DFT results

Calculations on IrV (space group Pm-3m) with DFT (PBEsol) yield an E_form of -0.20 eV atom⁻¹.

With HSE06 hybrid DFT, we obtain for Al2GaMg2 (space group P2/m) an E_form of -0.02 eV atom⁻¹.

Calculations on Ge3ZnS3Se (space group R3m) with r2SCAN meta-GGA (remark: doubtful: it includes the strain energy of another functional's geometry) yield an E_form of -0.25 eV atom⁻¹.

With HSE06 hybrid DFT, we obtain for Ag2MgSe4Te (space group Imma) (remark: doubtful: it includes the strain energy of another functional's geometry) an E_form of -0.36 eV atom⁻¹.

Calculations on NPV3 (space group I4/mcm) with mBEEF (remark: doubtful: it includes the strain energy of another functional's geometry) yield an E_form of -0.83 eV atom⁻¹.

Calculations on Hf3Sn (space group Cmcm) with PET-MAD-S 1.6 (machine-learned potential) yield an E_form of -0.26 eV atom⁻¹.

With r2SCAN meta-GGA, we obtain for O6Ru2Sr (space group P-31m) an E_form of -1.62 eV atom⁻¹.

With HSE06 hybrid DFT, we obtain for Cd4PbTe5 (space group R-3m) (remark: doubtful: it includes the strain energy of another functional's geometry) an E_form of -0.41 eV atom⁻¹.

Calculations on NiSi2Zr2 (space group Immm) with DFT (PBEsol) yield an E_form of -0.97 eV atom⁻¹.

Calculations on C2H3CuClN (space group P2_1/m) with rev-vdW-DF2 yield an E_form of -0.10 eV atom⁻¹.

With DFT-LDA, we obtain for FeSi5 (space group I4/mcm) (remark: doubtful: it includes the strain energy of another functional's geometry) an E_form of 0.00 eV atom⁻¹.

With DFT (PBEsol), we obtain for La2MgO6Zr (space group R-3) an E_form of -3.41 eV atom⁻¹.

With DFT (PBEsol), we obtain for Pd4Si4Zr3 (space group Immm) an E_form of -0.99 eV atom⁻¹.

Calculations on Al2TaN3O (space group Immm) with MACE-MPA-0 (machine-learned potential) yield an E_form of -0.70 eV atom⁻¹.

With DFT (PBEsol), we obtain for Y4CuZn (space group P4/mmm) an E_form of -0.17 eV atom⁻¹.

Calculations on Ag8CuBi3 (space group P3m1) with MS-B86bl yield an E_form of 0.20 eV atom⁻¹.

With HSE06 hybrid DFT, we obtain for Al6NiTi (space group C2) (remark: doubtful: it includes the strain energy of another functional's geometry) an E_form of -0.32 eV atom⁻¹.

With HSE06 hybrid DFT, we obtain for CaO2 (calcium peroxide) (space group Pna2_1) an E_form of -2.03 eV atom⁻¹. In the lab, CaO2 (I4/mmm) shows a formation enthalpy of -661 kJ/mol (298 K).

Calculations on V3Ga3Al2 (space group Pmmm) with r2SCAN meta-GGA yield an E_form of -0.21 eV atom⁻¹.

With DFT (PBEsol), we obtain for GaInPt (space group P4/nmm) an E_form of -0.52 eV atom⁻¹.

Calculations on NiO6PtSr2 (space group P-3m1) with WC (remark: doubtful: it includes the strain energy of another functional's geometry) yield an E_form of -1.64 eV atom⁻¹.

With DFT (PBEsol), we obtain for PtSSe3Ta (space group P3m1) (remark: doubtful: it includes the strain energy of another functional's geometry) an E_form of -0.63 eV atom⁻¹.

Calculations on LiO6Ra2Re (space group Fm-3m) with r2SCAN meta-GGA yield an E_form of -2.50 eV atom⁻¹.

With HSE06 hybrid DFT, we obtain for Bi2O7Sr2 (space group C2/m) an E_form of -1.58 eV atom⁻¹.